DFT results

At the DFT (r2SCAN) level, the (11-20) surface of BiAlF6 (R-3) (ending in F over 2 F, from the bulk band edges) shows a VBM depth below vacuum of 9.10 eV.